| Compound | Space group | System | Theory | Result |
|---|---|---|---|---|
| CTiV | P3m1 | 1 + 1 superlattice | r²SCAN | resistivity times mean free path, ρλ (along c) 7.821 10⁻¹⁶ Ω m² |
| Pt5In | No. 189 | - | GGA-PBEsol | resistivity times mean free path, ρλ (along c) 9.632 10⁻¹⁶ Ω m² |
| Hf2PdAu3 | No. 99 | - | r²SCAN | resistivity times mean free path, ρλ (along c) 192.7 10⁻¹⁶ Ω m² |
| MgCu5 | P-62m | - | r²SCAN | resistivity times mean free path, ρλ (along c) 6.671 10⁻¹⁶ Ω m² |
| hcp In | - | - | LDA | resistivity times mean free path, ρλ (along c) 6.032 10⁻¹⁶ Ω m²; energy relative to the I4/mmm structure 15.22 meV/atom |
| In2AlP3 | No. 164 | -1% (0001) biaxial strain | r²SCAN | resistivity times mean free path, ρλ (along c) 13.80 10⁻¹⁶ Ω m²; energy relative to the unstrained cell 1.809 meV/atom; mean in-plane stress, positive in tension -1.616 GPa |
| Pt3Li2 | No. 164 | using the Pt3Ag2 cell parameters | r²SCAN | resistivity times mean free path, ρλ (along c) 444.8 10⁻¹⁶ Ω m² |
| Ca2CuIn | No. 123 | - | r²SCAN | resistivity times mean free path, ρλ (along c) 13.56 10⁻¹⁶ Ω m² |